Task: estimate the r²SCAN result for As4Te3S3 (space group P21).
Answer: net moment 0.00 μB/atom

Q: What does HSE give for Rb2Cd(SeO3)2 (space group R-3m)?
A: The net moment is 0.00 μB/atom.

Task: estimate the vdW-DF-cx result for kyawthuite (bismuth antimonate) (space group C2/c).
Answer: net moment 0.00 μB/atom

Q: What does r2SCAN+rVV10 give for ZrS3 (space group P21/m)?
A: The net moment is 0.00 μB/atom.